Within HSE06 on r2SCAN geometries, a Ga atom (bonded to 4 O; 3.31 Å from the defect) at an O vacancy (charge +2; the missing O was bonded to 1 In, 1 Ga and 1 Zn; nearest metals Zn at 2.0 Å, In at 2.3 Å, Ga at 2.9 Å, Zn at 3.2 Å and Ga at 3.3 Å) in a-InGaZnO4 at a low density of 4.75 g/cm³ (remark: such values missed their lab check; a learned potential made the glass) is found to have a gallium-71 quadrupolar coupling C_Q of -25.8 MHz.

A Ga atom (bonded to 4 O at 1.82 to 1.97 Å) in amorphous Ga2O3 (pristine, quenched model 2) was studied in HSE06 on r2SCAN geometries (remark: such values missed their lab check; a learned potential made the glass), where its gallium-71 quadrupolar coupling C_Q equals 25.1 MHz.

A Ga atom (bonded to 4 O at 1.82 to 1.87 Å) (the higher in coupling of 2 such) in amorphous multicomponent oxide with In, Ga and Zn cations in a mole ratio of 1:2:1 (pristine, quenched model 4) was studied in LAK on r2SCAN geometries (remark: such values missed their lab check; a learned potential made the glass), where its gallium-71 quadrupolar coupling C_Q equals 11.7 MHz.